According to r²SCAN, I4Na2Pb in No. 65 ((001)-plane biaxial strain: +1.2%) has a longest Na–X distance (X = first-shell neighbor) of 3.297 Å and a lattice strain Δd/d0 of the (001) planes of -0.639 %.

According to GGA-PBEsol, scheelite-type lanthanum orthoarsenate has a V/N of 13.2 Å³ per atom.

At the PET-MAD-S 1.6 (machine-learned potential) level, wurtzite InN in P63mc shows a lowest optical-branch frequency at the BZ center (negative for an imaginary mode) of 87.07 cm^-1.

At the r²SCAN level, CuGd3O6 in No. 2 (remark: without LO-TO splitting) shows a highest-frequency Γ mode without LO–TO splitting of 633 cm^-1.

According to MACE-MPA-0 (machine-learned potential), gadolinium disilicate (Gd2Si2O7) in No. 12 ((100)-plane biaxial strain: -0.75%) (remark: without LO-TO splitting) has a highest-frequency Γ mode without LO–TO splitting of 1019 cm^-1.

At the r²SCAN level, Sc2S3 in R-3c (+0.8% biaxial strain in the (11-20) plane) shows a lattice strain Δd/d0 of the (11-20) planes of -0.771 %.

According to PBEsol+D3, BrC3N in No. 11 has an electron effective mass m* of 0.78 m_e.

According to MACE-MPA-0 (machine-learned potential), AgPdH3 in P63/mmc (on the lattice of KPdH3) has a lowest optical-branch frequency at the BZ center (negative for an imaginary mode) of -461.4 cm^-1.

At the SevenNet-l3i5 (machine-learned potential) level, AgAlF6Tl2 in No. 225 (remark: without LO-TO splitting) shows a highest-frequency Γ mode without LO–TO splitting of 524 cm^-1.

At the GFN1-xTB (tight binding) level, As3Ga2In2Sb in No. 156 (P = 2 GPa) (remark: without LO-TO splitting) shows a highest-frequency Γ mode without LO–TO splitting of 263 cm^-1.

At the PET-MAD-S 1.6 (machine-learned potential) level, GaPd8 in No. 139 (remark: without LO-TO splitting) shows a highest-frequency Γ mode without LO–TO splitting of 207 cm^-1.

At the SevenNet-0 (machine-learned potential) level, Cu3Au-type Cu3Pt ((001)-plane biaxial strain: -1.2%) shows a V/N of 12.7 Å³ per atom.

According to HSEsol+SOC, ordered CdS0.75Te0.25 in No. 8 has a V/N of 26.7 Å³ per atom.

According to r²SCAN, CdSe3Zn2 in No. 44 (P = 1 GPa) (remark: without LO-TO splitting) has a highest-frequency Γ mode without LO–TO splitting of 223 cm^-1.

At the r²SCAN level, NbPd6Sb in No. 123 shows a DOS within ~0.2 eV of EF of 0.548 states/eV per atom.

According to GGA-PBEsol, ordered WGe0.5Si1.5 in No. 5 has a DOS within ~0.2 eV of EF of 0.358 states/eV per atom, a shear modulus (VRH average) of 113.4 GPa, a polycrystalline Young's modulus (Hill) of 290.4 GPa, a direction-averaged ωp of 3.152 eV, a direction-averaged ρλ of 21.75 10⁻¹⁶ Ω m² and a VRH Poisson's ratio of 0.280.

At the PET-MAD-S 1.6 (machine-learned potential) level, Nb2Si2Ti in No. 127 shows a lowest optical-branch frequency at the BZ center (negative for an imaginary mode) of 156.2 cm^-1.

At the PET-OMAD-S (machine-learned potential) level, CuIr2Zn in No. 99 shows a V/N of 13.3 Å³ per atom.

At the r²SCAN+rVV10 level, Se2Te2TiW in No. 187 shows a DOS within ~0.2 eV of EF of 0.294 states/eV per atom.

At the PET-OMat-S+D3(BJ) (machine-learned potential) level, AlBr5H2 in No. 1 shows a lowest optical-branch frequency at the BZ center (negative for an imaginary mode) of 30.54 cm^-1.

According to r²SCAN, Cd5HgS4Te2 in No. 1 has a V/N of 28.4 Å³ per atom.

According to PBEsol+U, AgAlGa2Gd in No. 119 has a DOS within ~0.2 eV of EF of 0.217 states/eV per atom, a spin polarization ratio near the Fermi energy of 0.97 % and a largest atomic spin magnetic moment of 6.929 Bohr magnetons.

According to r²SCAN+rVV10, NbWS4 in Amm2 has a DOS within ~0.2 eV of EF of 0.427 states/eV per atom.

According to MACE-MPA-0 (machine-learned potential), AlGa3O4P4Zn4 in No. 1 has an incompressibility of 95 GPa.